Crystal & Space group & Case & Method & Result & experiment \\
\hline
tetragonal GeS₂ & P4₂/nmc, no. 137 & - & HISS & calculated maximum gap around the Fermi energy 2.848 eV; calculated energy gap between occupied and unoccupied states 2.848 eV & GeS2 (phase not stated): band gap 3.4 eV \\
BeZn4S3Te2 & R3m & (11-20) surface, 5.9 Å film & HSE12s & calculated lowest direct bandgap 2.525 eV & - \\
Mn5Si3-type Y₅Si₃ & - & - & OFR2 & density of states within about 0.4 eV of the Fermi energy 0.614 states/eV per atom & - \\
PdInPb & Ima2 & - & HSE06 & calculated E_gap 0.00 eV & - \\
L12 CrNi3 & Pm-3m & - & vdW-DF-cx & calculated E_gap 0.00 eV & - \\
MgTi2Pt2 & P4/mbm & (100) surface, 3.8 Å film & HSE06 & workfunction 3.95 eV & - \\
monoclinic AlWO₄ & C2/m, no. 12 & phosphorus atom occupying an oxygen lattice site (P_{O}) (site 1 of 3), doped with 4.17% phosphorus & r2SCAN & total spin magnetic moment of the cell 1 Bohr magnetons; maximum local spin moment 0.283 Bohr magnetons & - \\
Hg3Zn2Te5 & Imm2 & (010) surface, 11.2 Å film & LDA & ionization energy 5.17 eV & - \\